With LDA, we obtain for the (110) Sc5NiAg4 surface (space group P4/mmm, No. 123) (6.9 Å thick layer) a work function Φ of 3.20 eV.